Simulation summary

formula & space group & system & functional & remark & result \\
\hline
hexagonal diamond Si & #194 & n-type conduction & PBEsol on HSE06 bands & The power factor isn't converged with the carriers' mesh of wavevectors & conductivity effective mass m*a (300 K) 0.20 m_e; m*_cond (∥ c, 300 K) 1.1 m_e \\
CuBe2GaSe4 & #121 & - & r2SCAN & - & RMS displacement per Cartesian direction of Be atoms at 0 K 7.0 pm; RMS displacement per Cartesian direction of Be atoms at 300 K 9.9 pm; RMS displacement per Cartesian direction of Cu atoms at 0 K 4.9 pm; RMS displacement per Cartesian direction of Cu atoms at 300 K 10.8 pm; RMS displacement per Cartesian direction of Ga atoms at 0 K 4.2 pm; RMS displacement per Cartesian direction of Ga atoms at 300 K 8.7 pm \\
Al2S3 & #36 & - & HSE06 & - & clamped-ion dielectric permittivity ε(∞) 4.98; refractive index 2.23; n_max − n_min 0.244; below-gap reflectance 0.145; electronic polarizability 13.3 Å³ per formula unit \\
CuCdAlTe3 & #8 & - & r²SCAN+rVV10 and r²SCAN & signs depend on the cell's orientation & piezoelectric constant d31 -0.1 pC/N; piezoelectric constant d32 0.0 pC/N; piezoelectric constant d33 0.5 pC/N; piezoelectric constant d35 -0.8 pC/N \\